ωB97M-V//ωB97X-D3(BJ) gives the gas-phase dissociation SiH3(hmds)⁺ → SiH2(hmds)⁺ + H (hmds: bis(trimethylsilyl)amido) (remark: not checked against measurements) a ΔE_diss(0 K) of 1.47 eV. transition-state theory with Eckart tunneling on PW6B95-D3(BJ)//ωB97X-D3(BJ) gives the gas-phase ligand exchange TiCl4 + SiH2Cl2 → TiHCl3 + SiHCl3 (remark: not checked against measurements; part of the path wasn't followed, so the barrier may be higher) a common logarithm of the high-pressure limiting rate coefficient in cm³ molecule⁻¹ s⁻¹ at 100 °C of -29.2, a common logarithm of the high-pressure limiting rate coefficient in cm³ molecule⁻¹ s⁻¹ at 200 °C of -26.1, a common logarithm of the high-pressure limiting rate coefficient in cm³ molecule⁻¹ s⁻¹ at 300 °C of -24.1 and a common logarithm of the high-pressure limiting rate coefficient in cm³ molecule⁻¹ s⁻¹ at 400 °C of -22.7.